compound, space group, case, functional, remark, result
ordered Sr5N2Se0.5S1.5, P1, ε_biax = -3% in the (010) plane, AM05, -, harmonic average of the effective mass of holes over crystal directions 1.662 m₀
yttrium phosphate, P6_222, -, TASK, doubtful, harmonic average of the effective mass of holes over crystal directions 3.584 m₀
LaTaO4, I41/a, at 20 GPa, TASK, -, harmonic average of the effective mass of holes over crystal directions 2.115 m₀
C2ClNO, P-1, at 1 GPa, N12-SX, doubtful, harmonic average of the effective mass of holes over crystal directions 5.021 m₀
TlHF2, R-3m, -, DFT (r2SCAN), doubtful, harmonic average of the effective mass of holes over crystal directions 3.182 m₀
Ca2BiInS5, Cmc2_1, at 6 gigapascals, DFT (PBEsol), -, harmonic average of the effective mass of holes over crystal directions 0.696 m₀
ordered Mg0.25Cd0.75Se0.25Te0.75, P3m1, -, AK13, -, harmonic average of the effective mass of holes over crystal directions 0.473 m₀
Ag2ZnGeS2Se2, Fmm2, -, DFT (r2SCAN), doubtful, harmonic average of the effective mass of holes over crystal directions 0.243 m₀
C14H10, P2_1, at 2 gigapascals, PBEsol+D3(BJ), -, harmonic average of the effective mass of holes over crystal directions 1.847 m₀
LiTaOsSn, F-43m, -, DFT (PBEsol), -, harmonic average of the effective mass of holes over crystal directions 0.497 m₀; G_Hill 87.71 GPa; Young's modulus (Voigt–Reuss–Hill average) 227.8 GPa; elastic stiffness coefficient c11 265.1 GPa; elastic stiffness coefficient c12 150.3 GPa
ordered Hg0.4Cd0.6S0.6Se0.4, Imm2, -, DFT (r2SCAN), -, harmonic average of the effective mass of holes over crystal directions 0.190 m₀
magnesium cyanamide, R-3m, "-3% uniaxial deformation along [0001], cell otherwise fixed", rev-vdW-DF2, -, harmonic average of the effective mass of holes over crystal directions 1.155 m₀; E(ε) − E(0) 12.80 meV per atom; longitudinal stress in uniaxial tension (+) or compression (−) -12.28 GPa